{"formula": "near-interface V_O–H defect in the Al2O3/GaN(0001) stack", "case": "1.1 Å into the amorphous Al2O3 from interface 1, the Ga face, (0001), of GaN against Al2O3", "xc": "DFT-r2SCAN", "remark": "one site in one model; this method missed its lab check", "Ga-H bond length, charge state +1 [Å]": 1.610, "Ga-H stretch harmonic vibrational frequency in the +1 charge state [cm^-1]": 1682, "anharmonic ν̃(Ga–H) stretch, charge state +1 [cm^-1]": 1619, "harmonic Ga–²H stretching frequency, charge state +1 [cm^-1]": 1198, "anharmonic Ga-D stretch wavenumber at charge state +1 [cm^-1]": 1166}